First-principles data

| formula | space group | system | method | remark | result |
|---|---|---|---|---|---|
| C₈H₄N₄O₂Pb (111) surface | C222₁, orthorhombic | H termination above 2 N, from the bulk band edges | r2SCAN+rVV10 | - | ionization energy 6.64 eV |
| ZnBeSi₂As₄ | I4̄, tetragonal | C_{As} center, under the most favorable growth conditions for the defect | r2SCAN with HSE06 band edges | - | formation energy with Fermi level at valence band top (charge 0) 2.46 eV; formation energy with Fermi level at valence band top (charge -1) 2.51 eV |
| RhCaO₃ (100) surface | Cmcm, orthorhombic | RhCaO3 termination above RhCaO3 | r2SCAN | - | work function 4.20 eV |
| T2-Al₂MgC₂ | - | hole trapped by its own lattice distortion | r2SCAN | no self-trapped carrier was found | trapping energy 0.00 eV |
| RuMnO₄ (101) surface | I4₁md, tetragonal | O termination above RuO₂ | r2SCAN | - | work function 5.68 eV |
| VTiN₂ | P4/mmm, tetragonal | tellurium dissolved at low concentration | r2SCAN | it replaces V | heat of solution at saturation 6.85 eV; change of volume 11.4 Å³ per solute atom |
| barium orthotitanate | P2₁/c, monoclinic | Cr_{Ti} center | r2SCAN with HSE06 band edges | Its formation energy is below zero at every Fermi level, so either the crystal takes up this defect in bulk, or a competing phase that would limit it isn't listed | emission width at 300 K (electron capture at charge +1) 0.72 eV |
| zinc-blende SiGe | F-43m | P on Si's site next to a vacancy of Si, an ordered alloy | HSE06 | P_Si–v_Si(+1) can rearrange into a lower defect; P_Si–v_Si can rearrange into a lower defect; shallow levels aren't counted | highest stable charge 1 e |
| 2H-aluminum nitride | - | C_{N} center | HSE06 | C_N(+4) may not be converged | metastable transition level above valence band (+4/+3) 0.43 eV; metastable transition level below conduction band (+4/+3) 5.16 eV |
| cubic indium(III) arsenide | F4̄3m, cubic | Li_{In} center | HSE06 | further charges may be stable | transition level above valence band (0/-1) 0.02 eV; transition level below conduction band (0/-1) 0.40 eV; transition level above valence band (-1/-2) 0.09 eV; transition level below conduction band (-1/-2) 0.34 eV |
| Zn₃MgS₄ | P4̄3m, cubic | Li_{Mg} center | r2SCAN with HSE06 band edges | - | unpaired electrons (charge +1) 0.00; unpaired electrons (charge 0) 1; unpaired electrons (charge -1) 0.00 |
| Na3BP2 | P21/c | interstitial H | r2SCAN with HSE06 band edges | - | zero phonon line (electron capture at charge +1) 1.47 eV; relaxation energy (electron capture at charge +1) 1.12 eV |
| CaPdAs | Pnma | - | r2SCAN | - | energy above hull 0.0 meV/atom; cohesive energy 4.07 eV/atom; density 5.70 g/cm³ |
| CuC2S2O6F6 | P-1 | (100) surface, ending in CS over OF | r2SCAN+rVV10 | - | moment within spheres of topmost atoms (Cu) 0.71 μB |
| Co3GaGe2 | P6/mmm | (10-10) surface, ending in Ge over 2 Co | r2SCAN | - | work function 4.34 eV |
| BaZn2(PO4)2 | P21/c | Zn vacancy, site 4e at 0.43 0.07 0.71 | r2SCAN with HSE06 band edges | - | transition level above valence band (-1/-2) 2.83 eV; transition level below conduction band (-1/-2) 3.28 eV |
| Ga₂InSb₃ | Cc, monoclinic | O_{Sb} center, position 4a, x/a = 0.37, y/b = 0.41, z/c = 0.11 | r2SCAN+rVV10 with HSE06 band edges | - | transition level above valence band (+1/-1) 0.17 eV; transition level below conduction band (+1/-1) 0.48 eV |
| Ag3InGa2Se6 | I-4 | (103) surface, ending in 3 Ag over Se, from the bulk band edges | r2SCAN+rVV10 | - | ionization energy 5.49 eV |
| In₂Cs₃Cl₉ | R3̄c, rhombohedral | neutral V_{Cl} center, 36f (0.0, 0.17, 0.41), under chlorine-rich growth conditions | r2SCAN+rVV10 | - | formation energy 3.17 eV |
| CaCrP₂O₈ | C2/m, monoclinic | - | r2SCAN+U | - | magnetisation 0.17 T |
| Ta₂Bi₄O₁₁ | P1̄, triclinic | Ti_{Ta} center, 2i site at (0.42, 0.7, 0.69) | r2SCAN with HSE06 band edges | - | unpaired electrons (charge -1) 0.00; unpaired electrons (charge -2) 1 |
| PdSrP | P6₃/mmc, hexagonal | neutral V_{Pd} center, Pd-rich conditions | r2SCAN | - | unrelaxed formation energy 1.52 eV; change of net moment 0.0 μB |
| CaSnO3 | R-3 | Li on Ca's site | r2SCAN with HSE06 band edges | - | zero phonon line (electron capture at charge 0) 3.51 eV; relaxation energy (electron capture at charge 0) 1.10 eV; mean phonon energy (electron capture at charge 0) 51 meV; lower bound on the Huang Rhys factor (electron capture at charge 0) 21.8; classical barrier to nonradiative capture (electron capture at charge 0) 1.32 eV; emission peak if radiative (electron capture at charge 0) 2.41 eV |
| Sc₀.₇₅Mn₀.₂₅Se | Fm3̄m, cubic | randomly substituted solid solution | r2SCAN | - | mean nearest neighbour distances (Sc–Se) 2.74 Å; mean nearest neighbour distances (Mn–Se) 2.70 Å |
| cubic europium difluoride (110) surface | - | half a plane of EuF₂ termination above EuF₂ | r2SCAN | - | tensile surface stress averaged over directions 0.6 N/m |
| 4H-SiC | P63mc | Ge on Si's site next to interstitial C | r2SCAN | - | binding energy (positive if they attract) (Ge_Si(0) + C_i(+2) → Ge_Si–C_i(+2)) -0.11 eV; binding energy (positive if they attract) (Ge_Si(0) + C_i(+1) → Ge_Si–C_i(+1)) -0.18 eV; binding energy (positive if they attract) (Ge_Si(0) + C_i(0) → Ge_Si–C_i(0)) -0.28 eV; binding energy (positive if they attract) (Ge_Si(0) + C_i(-1) → Ge_Si–C_i(-1)) -0.17 eV; binding energy (positive if they attract) (Ge_Si(0) + C_i(-2) → Ge_Si–C_i(-2)) -0.19 eV |
| Sc₆CP₂Se₃ (100) surface | C2/m, monoclinic | ScPSe termination above Sc | r2SCAN | - | tensile surface stress averaged over directions 1.7 N/m |
| Zr4PSe5 | C2/m | neutral P vacancy, P-rich | r2SCAN | - | formation energy 4.00 eV |
| RbInS2 | C2/c | (001) surface, ending in S over Rb | r2SCAN+rVV10 | - | outer atoms move out from slab middle (S) 0.03 Å |
| GaAl2Sb3 | Cc | interstitial Sb | HSE06 | - | transition level above valence band (+1/0) 0.34 eV; transition level below conduction band (+1/0) 1.25 eV; transition level above valence band (0/-1) 0.69 eV; transition level below conduction band (0/-1) 0.89 eV |
| In₂Sr₂O₅ | C2/m, monoclinic | N_{O} center, 4i site at (0.35, 0, 0.08), under the growth conditions most favorable for the defect | r2SCAN with HSE06 band edges | - | formation energy with Fermi level at valence band top (charge 0) 2.63 eV; formation energy with Fermi level at valence band top (charge -1) 4.30 eV |
| anatase TiO2 | I41/amd | interstitial Fe | r2SCAN with HSE06 band edges | further charges may be stable | unpaired electrons (charge +4) 4; unpaired electrons (charge +3) 5; unpaired electrons (charge +2) 4; unpaired electrons (charge +1) 3 |